Calculated properties

hydroxylated α-cristobalite SiO2(101) with 4.9 single silanols per nm², reaction O-SiH2(NEt2)* + O3 → O-SiH2(NEtCHMe-OOOH)* (oxidant's insertion; following O-H* + SiH2(NEt2)2 → O-SiH2(NEt2)* + HNEt2; the grafted Si is bonded to one O of the surface), slab model with a 1.63 nm² lateral cell / transition-state theory on RPBE//r²SCAN+rVV10 (remark: not checked against measurements; one determinant describes ozone poorly; other bonds change too) / log10 of the rate in s⁻¹ per unoccupied site for gas-phase reactant at 1 Torr crossing the barrier at 100 °C 0.1 / log10 of the rate in s⁻¹ per unoccupied site for gas-phase reactant at 1 Torr crossing the barrier at 200 °C 0.3 / log10 of the rate in s⁻¹ per unoccupied site for gas-phase reactant at 1 Torr crossing the barrier at 300 °C 0.5 / log10 of the rate in s⁻¹ per unoccupied site for gas-phase reactant at 1 Torr crossing the barrier at 400 °C 0.6